Computed values

yttrium vanadate (I41/amd) was studied in HSE06 with spin-orbit coupling where it matters, over all directions, where its effective mass of electrons equals 1.16 m_e. Within r2SCAN, without spin-orbit coupling, over all directions, ScSb15O24 (Pm) is found to have an effective mass of electrons of 1.84 m_e. Within r2SCAN+rVV10, ZnHfF6 (Fm-3m) is found to have an effective mass of electrons of 0.59 m_e. MgSn(BO3)2 (R-3) was studied in HSE06 with spin-orbit coupling where it matters, over all directions, where its effective mass of electrons equals 0.70 m_e. CaSn4Te5 (I4/mmm) was studied in r2SCAN, over all directions, where its effective mass of electrons equals 0.19 m_e. Within r2SCAN+rVV10, without spin-orbit coupling, over all directions, BaAgTeF (P4/nmm) is found to have an effective mass of electrons of 0.33 m_e. Ba3In2O5Cl2 (I4/mmm) was studied in HSE06 with spin-orbit coupling where it matters, over all directions, where its effective mass of electrons equals 0.33 m_e. Within HSE06 with spin-orbit coupling where it matters, over all directions, pseudobrookite magnesium dititanate is found to have an effective mass of electrons of 2.05 m_e. Zn2InPN4 (Pc) was studied in r²SCAN, where its effective mass of electrons equals 0.27 m_e. AgAsO3 (R-3) was studied in HSE06 with spin-orbit coupling where it matters, over all directions, where its effective mass of electrons equals 0.30 m_e. Within HSE06 with spin-orbit coupling where it matters, over all directions, monoclinic aluminum orthoniobate is found to have an effective mass of electrons of 1.43 m_e. Within r2SCAN, without spin-orbit coupling, over all directions, ordered Mg0.5Zn0.5O (P3m1) is found to have an effective mass of electrons of 0.29 m_e.